DFT results

Crystal & Space group & System & Theory & Total magnetic moment per atom [μB per atom] \\
\hline
Ba$_{2}$CoB$_{2}$O$_{6}$ & R$\bar{3}$m & +1.2% (0001) biaxial strain & DFT-LDA & 0.27 \\
PbCrF$_{6}$ & R$\bar{3}$m & - & r²SCAN+rVV10 & 0.25 \\